Calculated properties

[vdW-DF3-opt1] ordered SrRhGe0.5Si0.5 [P4mm], under biaxial strain of -1% in the (001) plane: atomic volume = 23.2 Å³/atom
[CAM-B3LYP] Cd2Sn2PSb3 [C2], +1.2% biaxial strain in the (001) plane (remark: doubtful: the run may have ended in a false, metastable or unconverged electronic or spin state): calculated minimum vertical band gap = 0.165 eV
[DFT-PBEsol] Pd3InSn2 [P63/mmc]: calculated bandgap = 0.00 eV
[v2-sregTM] B4N3Sb [Amm2], same cell size and shape as B4N3As: mean density of states in a window of roughly ±0.2 eV centred on E_F = 0.091 states/eV per atom
[HISS] C8H9NOS [P-1]: calculated minimum vertical band gap = 5.026 eV
[DFT-PBEsol] Cu3NiCo [Imm2], under 5 GPa pressure: atomic volume = 10.7 Å³/atom
[DFT-r2SCAN] Cu2PtPdO4 [P2/m], -2% [001] uniaxial strain: unit cell dimension a = 5.168 Å, unit-cell edge length b = 2.890 Å, c = 6.097 Å, mass density = 9.224 g/cm3, mean nearest-neighbor separation = 1.933 Å, smallest first-neighbour distance of platinum = 1.918 Å
[DFT-HSE06] Pb2Si7C [R3m], on the lattice of Sn2Si7C: mean density of states in a window of roughly ±0.2 eV centred on E_F = 0.111 states/eV per atom
[DFT-PBEsol] AgPt4Sr2As3 [P-4m2]: atomic volume = 19.8 Å³/atom
[DFT-HSE06] AlCr2ScO6 [R3]: bulk modulus K = 230 GPa
[DFT-PBEsol] NaLiPb2Cl6 [R3]: stiffness matrix element C13 = 15.50 GPa, stiffness matrix element C33 = 25.37 GPa, stiffness matrix element C44 = 10.49 GPa, Poisson's ratio ν_H in the Hill approximation = 0.334, isotropic aggregate V_P = 2.763 km s⁻¹, transverse sound velocity v_t of the polycrystalline aggregate = 1.379 km s⁻¹
[DFT-HSE06] PbSnBe2As4 [I-4], under 2 GPa pressure: unit cell dimension a = 5.582 Å, c = 11.25 Å, mass density = 6.099 g/cm3, mean nearest-neighbor separation = 2.340 Å, smallest first-neighbour distance of beryllium = 2.241 Å, longest Be–X distance (X = first-shell neighbor) = 2.252 Å
[SevenNet-0 (machine-learned potential)] NbPtAg3Pd [P1]: atomic volume = 16.9 Å³/atom
[r²SCAN+SOC] V2ZrC2 [Immm]: ΔH_f = -0.79 eV/atom
[MACE-MPA-0 (machine-learned potential)] Mn4TaHf3 [P4/mmm]: lowest zone-center optical phonon frequency (negative if imaginary) = 59.54 1/cm
[DFT-r2SCAN] NiFe6Mn [Pmm2]: unit cell dimension a = 2.858 Å, unit-cell edge length b = 4.106 Å, c = 8.114 Å, mass density = 7.826 g/cm3, mean nearest-neighbor separation = 2.467 Å